- FePd2Ni5 (space group I4/mmm), (100) surface, 7.3 Å film: HSE06 magnetic moment 1.0 μB/atom
- Pd3NiCu2 (space group P4/mmm), (110) surface, 8.3 Å film: r2SCAN magnetic moment 0.2 μB/atom
- Ni4ZnO5 (space group C2/m, #12): HSE06 (remark: not the ground state) magnetic moment 0.8 μB/atom
- IrCo5 (space group Cm), (010) surface, 5.1 Å film: HSE06 magnetic moment 1.8 μB/atom
- YbPdZn, thin (001)-oriented layer, about 8 Å thick, with Ce for the outermost Yb: LDA+SOC (remark: 4f moments left out) magnetic moment 0.2 μB/atom
- TiVO4 (space group P21/m), (010) surface, 9.2 Å film: PBEsol magnetic moment 0.2 μB/atom
- CoPt2Cu, (110) film, about 8 Å thick, with Ir for the outermost Co: r2SCAN magnetic moment 0.6 μB/atom
- MnAsSe (space group P2_1/c, #14): r2SCAN magnetic moment 0.4 μB/atom
- Co4PdPt5Ni2 (space group P1, #1): PBEsol magnetic moment 0.9 μB/atom
- CrRu2 (space group C2/m, #12), (001) face, 6.0 Å film: BEEF-vdW (remark: doubtful) magnetic moment 0.4 μB/atom
- GdCd3 (space group P6_3/mmc, #194), (0001) face, 4.9 Å film: PBEsol+SOC magnetic moment 1.9 μB/atom
- YNiF5 (space group C2/c, #15), (110) face, 10.1 Å film: r2SCAN+rVV10 (remark: not the ground state) magnetic moment 0.3 μB/atom
- LaRhSb2, thin (100)-oriented layer, about 13 Å thick (on the ordered crystal's own axes), with Ce for the outermost La: PBEsol magnetic moment 0.0 μB/atom
- AlB2-type chromium diboride, (11-20) face, 5.9 Å film: LDA magnetic moment 0.1 μB/atom
- Li2UBr6 (space group C2/m): PBEsol+U magnetic moment 0.2 μB/atom
- HfTaV2S8 (space group P2/m, #10), 2D slab, 2 layers: LDA magnetic moment 0.2 μB/atom